Within r2SCAN+SOC, electrons in CsNa3Li12Ge4O16 (space group #87) is found to have a Seebeck coefficient at 300 K (doping 1e+18 per cm³) of -405 μV/K, a Seebeck coefficient at 300 K (doping 1e+19 per cm³) of -214 μV/K and a Seebeck coefficient at 300 K (doping 1e+20 per cm³) of -69 μV/K.
Nb2GaC MAX phase (for T = 300 K) was studied in r2SCAN (remark: metallic, and in good metals electrons carry most of the heat; the lattice part leaves out scattering by electrons, so may be too high), where its electronic thermal conductivity by Wiedemann Franz at 300 K equals 31 W/(m K), its lattice thermal conductivity (a) equals 18 W/(m K), its lattice thermal conductivity (b) equals 18 W/(m K) and its lattice thermal conductivity (c) equals 13 W/(m K).